Calculated properties

[DFT (r2SCAN)] Al5Ru8Ta3 in Pm-3m, cubic: V/N = 14.2 Å³ per atom